Ca3PtO4 in I4/mmm, No. 139 was studied in SOGGA11 (remark: without LO-TO splitting), where its highest Γ-point phonon frequency equals 703 cm^-1.

MgCdZn2S4 in P-42m, No. 111 (-2% (001) biaxial strain) was studied in r²SCAN (remark: without LO-TO splitting), where its highest Γ-point phonon frequency equals 369 cm^-1.

Within PET-MAD-S 1.6 (machine-learned potential), Ga2Se2Te in I4_1md, No. 109 (remark: without LO-TO splitting) is found to have a highest Γ-point phonon frequency of 285 cm^-1.

KCaBr3 in Cmcm, No. 63 (-1.5% (001) biaxial strain) was studied in PET-OMat-S (machine-learned potential) (remark: without LO-TO splitting), where its highest Γ-point phonon frequency equals 207 cm^-1.

Within PBEsol, Ti4WCo3 in P4/mmm (remark: without LO-TO splitting) is found to have a highest Γ-point phonon frequency of 334 cm^-1.

Within HSE06, CaZnOS in P6_3mc, No. 186 (remark: without LO-TO splitting) is found to have a highest Γ-point phonon frequency of 622 cm^-1.

CaZnAsI in R-3m, No. 166 was studied in rVV10 (remark: without LO-TO splitting), where its highest Γ-point phonon frequency equals 238 cm^-1.

Within PBEsol, Rb3At2IBr3Cl3 in Cm, No. 8 (remark: without LO-TO splitting) is found to have a highest Γ-point phonon frequency of 236 cm^-1.